Calculated properties

## quartz (silicon dioxide) [P3_221, trigonal], interstitial B atom, in its lowest form at each charge
HSE06 results
remark: a doubtful state; energies and stresses disagree on it; not checked against measurements
pressure coefficient of the transition level's height above the valence band (+3/+1): 107 meV/GPa
pressure coefficient of the transition level's depth below the conduction band (+3/+1): -2 meV/GPa

## rhombohedral LaAlO3 [R-3c], interstitial H, in its lowest form at each charge
HSE06 results
remark: rough, as the host's stress is far from linear; not checked against measurements
pressure coefficient of the transition level's height above the valence band (+1/-1): 7 meV/GPa
pressure coefficient of the transition level's depth below the conduction band (+1/-1): -16 meV/GPa